DFT results

| Crystal | Symmetry | System | Functional | Remark | Result |
|---|---|---|---|---|---|
| CoAl | Pm-3m | interstitial P, most stable site, P next to 4 Co and 4 Al | r2SCAN | run without spin, though r2SCAN would give the crystal moments | P Bader charge -1.54 e; Bader atomic volume of phosphorus 15.4 Å^3 |
| gallium phosphide | - | Cd–vacancy defect pair (Cd_Ga–V_Ga), defect charge of -2 | r2SCAN | - | Bader partial charge q on one phosphorus atom lying 1.5 Å from the defect center -0.50 e; ⟨q_Bader⟩ over 2 P atoms at 2.8 Å from the defect centre -0.72 e; ⟨q_Bader⟩ over 2 P atoms at 3.2 Å from the defect centre -0.81 e; ⟨q_Bader⟩ over 2 Ga atoms at 3.3 Å from the defect centre 0.76 e; ⟨q_Bader⟩ over 2 Ga atoms at 3.4 Å from the defect centre 0.78 e; Bader partial charge q on one phosphorus atom lying 3.4 Å from the defect center -0.52 e |